## ordered PbSe<sub>0.375</sub>Te<sub>0.25</sub>S<sub>0.375</sub> in P2/m
DFT-r2SCAN results
E<sub>f</sub>: -0.6 eV/atom